Calculated properties

rhodium thermal ALD on Rh(100), metal precursor [RhCl(CO)₂]2, co-reactant O₃, doses: 10 Pa for 2 s then 100 Pa for 10 s, with 5 s purges by a mean-field microkinetic model on RPBE//rev-vdW-DF2 (worse than guessing on published processes) (remark: this model missed its lab check; the model has no sink for the precursor's carbon, so any that stays limits growth; saturation is unsure, as dense layers rebuild the surface; unlimited, CVD-like growth from an endless supply of gas; the outcome rests on a by-product's vapour pressure, which is very unsure) => net growth per cycle (GPC) of Rh at 400 °C 6300 atoms/nm²
thermal ALD of RhAl on Al/Rh-terminated RhAl(110) from Rh(C2H4)2Cp, then AlH3(N(CH3)3), doses: 10 Pa for 2 s then 100 Pa for 10 s, with 5 s purges by a mean-field microkinetic model on rev-vdW-DF2 (worse than guessing on published processes) (remark: this model missed its lab check; the model has no sink for the precursor's carbon, so any that stays limits growth; the cycles deposit an excess of the co-reactant's metal, with solid C favoured; the co-reactant alone keeps depositing its own metal) => net growth per cycle (GPC) of Rh at 100 °C 0.020 atoms/nm², net growth per cycle (GPC) of Rh at 200 °C 0.059 atoms/nm²